Compound, Method, Remark, Thermochemical threshold at 0 K [eV]
gas-phase dissociative ionization e⁻ + Si(OMe)2(OEt) → Si(OMe)2⁺ + OEt + 2 e⁻, PBE0-D3(BJ)//ωB97X-D3(BJ), not checked against measurements; a structure keeps a stray imaginary mode, 11.16